Calculated properties

| Formula | Case | Theory | Remark | Infrared intensity (per cell, field normal to the surface) [km/mol] |
|---|---|---|---|---|
| Q³ α-cristobalite SiO2(101) surface (4.9 SiOH nm⁻²) | band of the Hf-O stretch of O bonded to Hf and Mg (mixed with the Mg-O stretch of O bonded to Hf and Mg; one mode per cell) at the reacting site after the step Mg-O-H* + HfCl4 → Mg-O-HfCl3* + HCl (earlier: MgCp2 binds at O-H and loses Cp as CpH, then H2O replaces the grafted group's Cp with OH, releasing CpH), 1.6 nm² surface cell | rev-vdW-DF2 | not checked against measurements; the product may have lower forms | 280 |